First-principles data

[r2SCAN+rVV10] interface between Pd(001) and MgSiN2(100) (β-NaFeO2 type): spacing = 1.88 Å
[r2SCAN+rVV10] interface between Ru(0001) and LaAlO3(11−20) (rhombohedral perovskite type): spacing = 1.89 Å
[r2SCAN+rVV10] interface between Li(110) and Hf-terminated SrHfO3(010) (orthorhombic perovskite type): spacing = 1.69 Å
[r2SCAN+rVV10] interface between In(101) and Ga2O3(0001) (corundum structure): spacing = 2.10 Å
[r2SCAN+rVV10] interface between Ir(001) and MoN(10−10) (δ-MoN type): spacing = 1.66 Å
[r2SCAN+rVV10] interface between Pd(111) and NaTaO3(001) (orthorhombic perovskite type): spacing = 1.97 Å
[r2SCAN+rVV10] interface between Fe(110) and YF3(010) (β-YF3 type): spacing = 2.19 Å
[r2SCAN+rVV10] Al(111) on NaF(110) (rock salt structure): spacing = 2.39 Å
[r2SCAN+rVV10] interface between Pd(111) and Ga2O3(0001) (corundum structure): spacing = 2.04 Å
[r2SCAN+rVV10] interface between Cu(111) and SrO(001) (rock salt type): spacing = 2.59 Å
[r2SCAN+rVV10] interface between CuPd(110) and LiYF4(112) (scheelite type): spacing = 2.12 Å
[r2SCAN+rVV10] interface between Cr(110) and Ga2O3(11−20) (corundum structure): spacing = 1.09 Å